Computed values

Crystal, Case, Theory, Remark, Result
reaction Mo(CH2CHCH2)Cp(CO)2* → MoCp(CO)2* + CH2CHCH2* on Mo(110) precovered with 4.6 O per nm², simulation cell of 1.75 nm² in the surface plane, harmonic transition-state theory on RPBE//rev-vdW-DF2, "any barrier to entering the layer is left out; may be too fast, as any rise to the separated fragments isn't counted", "log10(reaction probability per collision from the gas) at 300 °C, site blocking by the layer ignored 0.0"
reaction Ru(dmbd)(CO)3* → Ru(dmbd)(CO)2* + CO* on Ru(10-15) precovered with 5.9 NH per nm², "1.69 nm² cell, dmbd: 2,3-dimethylbutadiene", harmonic transition-state theory on r²SCAN+rVV10//rev-vdW-DF2, "the same calculation in rev-vdW-DF2 missed its lab check on clean surfaces' barriers; the barrier may be far too high, as the path may not begin at the reactant's lowest pose; the layer rearranges into a higher form than its reference, and a lower one may exist; the search may have missed a lower arrangement of the layer; the barrier may be far too high, as the top wasn't joined to the reactant; no saddle, as the path falls straight to the products; may be too fast, as any rise to the separated fragments isn't counted", "log10(reaction probability per collision from the gas) at 300 °C, site blocking by the layer ignored 0.0"
reaction Ir(C2H4)2(Cp)* → Ir(C2H4)(Cp)* + C2H4* on Ir(211) precovered with 7.7 NH per nm², simulation cell of 1.82 nm² in the surface plane, harmonic transition-state theory on optB88-vdW//rev-vdW-DF2, "the same calculation in rev-vdW-DF2 missed its lab check on clean surfaces' barriers; the barrier may be too high, as the path starts above the reactants' lowest state; DFT didn't follow the whole path; may be too fast, as any rise to the separated fragments isn't counted", "log10(reaction probability per collision from the gas) at 300 °C, site blocking by the layer ignored -2.3"
the reaction PtCl2(CO)2* → PtCl(CO)2* + Cl* on Si-terminated PtSi(011) (axes b < a < c) precovered with 17.7 Pt per nm², 1.58 nm² cell, harmonic transition-state theory on r²SCAN+rVV10//rev-vdW-DF2, "the same calculation in rev-vdW-DF2 missed its lab check on clean surfaces' barriers; the surface itself rearranges; may be too fast, as any rise to the separated fragments isn't counted", "log10 γ at 300 °C, γ = reaction probability per gas-surface collision 0.0"
reaction Rh(C2H4)2(acac)* → Rh(CH3C(O)CHC(CH2)O)(C2H4)2* + H* on Rh(211) precovered with 5.6 CH3 per nm², "1.78 nm² cell, acac: acetylacetonate", harmonic transition-state theory on RPBE//rev-vdW-DF2, "may be too fast, as any rise to the separated fragments isn't counted", "log10(reaction probability per collision from the gas) at 300 °C, site blocking by the layer ignored -41.0"
Si2Cl6* → SiCl2SiCl3* + Cl* on Si-terminated tetragonal MoSi2(112) with 16.9 preadsorbed Si atoms/nm², simulation cell of 1.24 nm² in the surface plane, harmonic transition-state theory on rev-vdW-DF2, "this method missed its lab check on clean surfaces' barriers; the layer has a lower arrangement that the search missed; the surface itself rearranges; counts from the reactant's rearranged layer; DFT didn't follow the whole path; may be too fast, as any rise to the separated fragments isn't counted", "log10 γ at 300 °C, γ = reaction probability per gas-surface collision -1.5"
Al(CH3)2–H bond-breaking step AlH(CH3)2* → Al(CH3)2* + H* on Al-terminated RuAl(100) with 6.5 CH3 nm⁻² preadsorbed, simulation cell of 1.07 nm² in the surface plane, harmonic transition-state theory on RPBE//rev-vdW-DF2, "the barrier may be too high, as the path starts above the reactants' lowest state; the layer rearranges into a higher form than its reference, and a lower one may exist", "log10(reaction probability per collision from the gas) at 300 °C, site blocking by the layer ignored -23.0"
elementary step TiI4* → TiI3* + I* on the Al termination of Al3Ti(110) at 17.9 nm⁻² Ti precoverage, simulation cell of 1.4 nm² in the surface plane, harmonic transition-state theory on r²SCAN+rVV10//rev-vdW-DF2, "the same calculation in rev-vdW-DF2 missed its lab check on clean surfaces' barriers; may include the slab's own magnetism; the program warned about an electronic state; may be too fast, as any rise to the separated fragments isn't counted", "log10 γ at 300 °C, γ = reaction probability per gas-surface collision 0.0"